Computed values

monoclinic HfO2 in P21/c, interstitial N, charge 0, at a 3-fold site of O, C1 symmetry by PBEsol at r²SCAN's lattice → bond length N-O (at the defect) 1.396 Å